Calculated properties

Calculations on Nb on Mg's site in MgNb2O6 (Pbcn) with r²SCAN with HSE06 band edges (remark: further charges may be stable) yield a no. of unpaired e⁻ (charge +3) of 0.00, a no. of unpaired e⁻ (charge +2) of 1, a no. of unpaired e⁻ (charge +1) of 2, a no. of unpaired e⁻ (charge 0) of 3, a no. of unpaired e⁻ (charge -1) of 2 and a no. of unpaired e⁻ (charge -3) of 2. Calculations on V(Sn) in Ag2CdSnSeS3 (Cm) with r²SCAN+rVV10 with HSE06 band edges yield a no. of unpaired e⁻ (charge +2) of 0.00, a no. of unpaired e⁻ (charge +1) of 1 and a no. of unpaired e⁻ (charge 0) of 0.00. Calculations on Sb(i) in GeSb2Te4 (R3m) with r²SCAN+rVV10 with HSE06 band edges (remark: further charges may be stable) yield a no. of unpaired e⁻ (charge +3) of 0.00, a no. of unpaired e⁻ (charge +2) of 1 and a no. of unpaired e⁻ (charge +1) of 0.00. Calculations on Li(Mg) in clinoenstatite-type MgGeO3 (site 4e at 0 0.73 0.25) with r²SCAN with HSE06 band edges (remark: further charges may be stable) yield a no. of unpaired e⁻ (charge 0) of 1 and a no. of unpaired e⁻ (charge -1) of 0.00.